DFT results

We ran PBEsol on Mo3Co4Ni5 in P4/mmm (-1.5% [110] uniaxial strain) and found that its volume is 11.3 Å³ per atom.
We ran r2SCAN+D3(BJ)-ATM on C11H24Cl6Tl2Te2 in P-1 and found that its volume is 13.7 Å³ per atom.
When Cs2CaMn2Te4 in C2/m (at the lattice parameters of Cs2CaCd2Te4) is calculated with HSE06, the calculated band gap is 2.36 eV.
We ran rVV10 on germanium tetrabromide in I-42m (remark: doubtful) and found that its electron effective mass is 0.61 electron masses.
We ran PBEsol on MgCu2SiS2Se2 in C2 and found that its transverse speed of sound in a polycrystal is 2.519 km/s and its elastic Debye temperature is 311.0 K.
When PdNi2B in Cmcm (+1% equibiaxial strain in (001), other strain components zero) is calculated with WC, the density of states within about 0.2 eV of the Fermi level is 0.659 states/eV per atom.
We ran PBEsol on Co2Au3In2Bi in Pmm2 and found that its volume is 18.5 Å³ per atom.
When Cd3MnS3Se in Amm2 is calculated with r²SCAN, the volume is 25.4 Å³ per atom.
When EuNi4Sb2 in I4/mcm is calculated with HSE06, the calculated band gap is 0.00 eV.
When Cu2HgSiSSe3 in Cm is calculated with LC-ωPBE, the calculated band gap is 5.59 eV.
We ran r²SCAN on ordered ScPdCuGa0.5Al0.25In0.25 in I-42m and found that its density is 7.504 g/cm³, its mean distance to the nearest neighbour is 2.682 Å, its lattice constant a is 6.298 Å, its lattice constant c is 12.73 Å and its mean distance from the Sc site to its first shell of neighbours is 2.857 Å.
We ran AK13 on ZnAc2O4 in I4/mmm (+0.5% equibiaxial strain in (001)) and found that its hole mass (harmonic mean over directions) is 0.771 m_e.